- Cd5MgSeTe5 (Cm): DFT (PBE) m_h* (harmonic average over directions) 0.220 m_e, mixing enthalpy with respect to P31m Cd6Te5Se and P31m Mg6Te5Se -0.677 meV per atom
- rhombohedral AlLaO3 (R-3c): optB88-vdW m_h* (harmonic average over directions) 1.642 m_e
- ordered SnZr0.5Ti0.5O3 (P4mm): LDA+U m_h* (harmonic average over directions) 0.463 m_e
- Sn2Si2SO7 (Cm): DFT (r2SCAN) m_h* (harmonic average over directions) 1.117 m_e
- ordered Cd0.5Zn0.25Hg0.25Te (Cm): DFT (PBEsol) m_h* (harmonic average over directions) 0.076 m_e, G_H 15.93 GPa, Hill Young's modulus E_H 42.58 GPa, frequency of the highest optical mode at Γ in the computed cell 174.0 cm^-1, mixing enthalpy with respect to Cm CdHgTe2 and Cm CdZnTe2 4.771 meV per atom, Hill-averaged Poisson ratio 0.336
- HfNiO3 (R-3): DFT (PBE) (remark: doubtful) m_h* (harmonic average over directions) 5.724 m_e
- Bi3SbS2Te4 (Cm): PBEsol+D3(BJ) m_h* (harmonic average over directions) 0.178 m_e
- ordered K0.5Na1.5TeO3 (P-3): DFT (LDA) m_h* (harmonic average over directions) 1.663 m_e